Computed values

We ran HSE06 on Ir_Al in corundum (Al2O3) (charge +3, spin 3/2, about C3 symmetry, nucleus: Ir with 6 O at 1.87 to 1.94 Å, part of the defect and with the most spin) (remark: transition-metal guests' couplings missed their lab check; much of the isotropic part may be the PAW potential's error; the PAW potential made test molecules' isotropic parts too large; the orbital term is left out, and may be large; the isotropic part lacks core polarization; in a test radical the isotropic part was over 25% off the all-electron value) and found that its iridium-193 hyperfine tensor eigenvalue closest to zero is -71.6 MHz, its intermediate-magnitude principal value of the ¹⁹³Ir hyperfine tensor is -71.6 MHz and its largest-magnitude principal component of the Ir-193 HFC tensor is -71.6 MHz.